DFT results

GaAs, O–S complex (OAs–SAs), charge +1, spin 1/2, about Cs symmetry, nucleus: As with 4 Ga at 2.45 to 2.46 Å, 6.23 Å from the atom with the most spin, mean of 2 alike
functional: DFT-HSE06
remark: this charge is never the stable one; the isotropic part lacks core polarization; in a test radical the isotropic part was over 25% off the all-electron value
principal ⁷⁵As hyperfine value (smallest in size): 31.7 MHz
principal ⁷⁵As hyperfine value (middle in size): 32.7 MHz
principal ⁷⁵As hyperfine value (largest in size): 50.3 MHz